Computed values

Calculations on Cl on O's site in amorphous In-Zn oxide (In:Zn = 2:1) (at an O site originally bonded to In at 2.05 Å, In at 2.10 Å, In at 2.20 Å, In at 2.34 Å, Fermi level at the conduction band minimum, against ½Cl2 and ½O2) with HSE06 (relaxed in HSE06) (remark: a learned potential made the glass; not checked against measurements; one site in one model) yield a defect formation energy, q = +1 of 0.89 eV.
With BEEF-vdW on rescaled rev-vdW-DF2 geometries, we obtain for Rh_Mo in Mo(100) (site depth 3.0 Å) (remark: the same calculation in rev-vdW-DF2 missed its lab check on pure metals) a reaction energy ΔE for host + Rh(s) → Rh-substituted host + Mo(s) of 0.59 eV and a ΔE_seg (this site minus the equivalent site at 4.6 Å depth) of 0.23 eV.
With PBEsol + non-self-consistent spin-orbit coupling on rescaled r²SCAN geometries, we obtain for a free-standing 1.13 nm thick (10-11) film of NbSi2 [P6222] (29 atomic layers, both faces Si-terminated and cut 0.67 Å above the next Si layer, 300 K, current along [1-210]) (remark: not checked against measurements; partly reconstructed from the ideal cut) a ballistic-limit G/W (chemical potential shift Δμ = -0.2 eV) of 2.32 G₀/nm, a ballistic-limit G/W (chemical potential shift Δμ = -0.1 eV) of 2.10 G₀/nm, a ballistic-limit G/W (chemical potential shift Δμ = +0.1 eV) of 2.77 G₀/nm and a ballistic-limit G/W (chemical potential shift Δμ = +0.2 eV) of 2.78 G₀/nm.
Calculations on a Ga atom (bonded to 4 O; 3.56 Å from the defect) at an O vacancy (charge +2; the missing O was bonded to 2 Ga and 1 Zn; nearest metals Ga at 1.6 Å, Ga at 2.4 Å, Zn at 2.8 Å, Ga at 3.4 Å and Ga at 3.6 Å) in Ga-Zn-O in the amorphous phase (Ga:Zn at. ratio 5:1) with LAK on r²SCAN geometries (remark: such values missed their lab check; a learned potential made the glass) yield a ⁷¹Ga quadrupolar coupling constant C_Q of 19.5 MHz.
With r²SCAN, we obtain for a Ga atom (bonded to 4 O; 2.77 Å from the defect) at an O vacancy holding two H (charge +2; as one H on metal and a hydroxyl; the missing O was bonded to 2 In and 2 Ga; nearest metals Ga at 2.0 Å, In at 2.3 Å, Ga at 2.3 Å, In at 3.0 Å and In at 3.3 Å) in In-Ga-O in the amorphous phase (In:Ga at. ratio 1:1) (remark: such values missed their lab check; a learned potential made the glass) a ⁷¹Ga quadrupolar coupling constant C_Q of 23.5 MHz and an asymmetry parameter η of the electric field gradient tensor of 0.29.
With B3LYP-D4/C-PCM, we obtain for the transition state in the aqueous oxidation of the Ge-Ge bond of GeH2-Ge on an edge of a ten-atom cage cut from germanium and capped with H, as on a (100) face (a cluster model of germanium) by H2O2 (3 further explicit waters, etchant at 1 mol/L, one-step oxidation; at this point: 2 Ge-O bonds form, Ge-Ge breaks, O-O breaks and H transfer) a Ge(central)–Ge(leaving) bond length of 2.615 Å, an imaginary frequency (absolute value) of 536 cm^-1, an interatomic distance r(Ge-O) for the developing bond of 2.384 Å and an attack angle relative to the bond to the leaving group of 57 °.
Calculations on the reaction O-Si(NCO)3* + H2O → O-Si(NCO)2(OH)* + HNCO (co-reactant's ligand exchange; following O-H* + Si(NCO)4 → O-Si(NCO)3* + HNCO; the grafted Si is bonded to one O of the surface) on SiO2 (amorphous, OH coverage 4.1 nm⁻²) (in-plane supercell area of 1.45 nm²) with r²SCAN+rVV10 (remark: one patch of a glass that a learned potential made) yield a saddle-point distance R(Si···O) of the bond formed in the reaction of 1.71 Å, a saddle-point distance R(H···O) of the bond formed in the reaction of 1.21 Å, a saddle-point distance R(H···N) of the bond formed in the reaction of 1.31 Å, an interatomic O-H distance at the TS for the shorter of two bonds that break of 1.17 Å, a transition-state O-H bond length, longer of the two bonds broken of 1.20 Å and a saddle-point distance R(Si···N) of the bond broken in the reaction of 2.00 Å.
Calculations on crystalline InGaZnO4 (R3m) at a substitutional Sc doping level of 1.4×10²¹/cm³ (Ga-site fraction 11.1%) (crystal with separate Ga and Zn layers, neutral dopants in a periodic supercell, undoped r2SCAN lattice parameters, without SOC) with LAK on r²SCAN geometries (remark: not checked against measurements) yield an EV(doped) − EV(undoped) with the host cores aligned of 0.005 eV, a valence-band-edge spectral weight after doping of 99 %, a projection of the VBM state onto Sc of 0.3 %, a ΔE_CBM (doped minus undoped, host cores aligned) of 0.130 eV, a retained spectral weight at the conduction band minimum (CBM) of 96 % and a fraction of the conduction band edge state on scandium of 0.9 %.
With binary-encounter-Bethe (BEB) theory on Hartree-Fock orbitals with an ωB97M-V threshold, we obtain for gaseous SiMe3(hfac) (name: (hexafluoroacetylacetonato)trimethylsilane) (remark: not checked against measurements) a Maxwell-averaged electron ionisation rate coefficient ⟨σv⟩ at Te = 2 eV of 2.1e-16 m³/s, a Maxwell-averaged electron ionisation rate coefficient ⟨σv⟩ at Te = 3 eV of 2.2e-15 m³/s, a Maxwell-averaged electron ionisation rate coefficient ⟨σv⟩ at Te = 5 eV of 1.9e-14 m³/s and a Maxwell-averaged electron ionisation rate coefficient ⟨σv⟩ at Te = 10 eV of 1.3e-13 m³/s.
Calculations on one Hf atom on free-standing monolayer h-BN with a 21.8° tilt boundary of pentagons and heptagons, with N-N bonds with r²SCAN+rVV10 (remark: not checked against measurements; the highest hop lies on one face, not in the crossing; assumes that the spin changes freely) yield a penetration barrier through the sheet from the most stable site of 4.19 eV.
With optB88-vdW//rev-vdW-DF2, we obtain for adsorbed AlI3 on RhAl(110) (mixed Al/Rh termination, CH2CHCH2 precoverage 3.0 nm⁻²) (in-plane cell area 1.01 nm²) (remark: the same calculation in rev-vdW-DF2 missed its lab check on clean surfaces) an Ead (negative = bound) of -2.34 eV.
With HSE, we obtain for Hf at the Al position in wurtzite AlN [P6_3mc] (charge -1, spin 1, about Cs symmetry, nucleus: Al with 4 N at 1.87 to 1.91 Å, 5.35 Å from the atom with the most spin, mean of 2 alike) (remark: the ground state is unsure; the isotropic part lacks core polarization) a ²⁷Al Fermi contact coupling A_iso of 11.5 MHz and a ²⁷Al anisotropic hyperfine constant b (A∥ = a + 2b) of 0.56 MHz.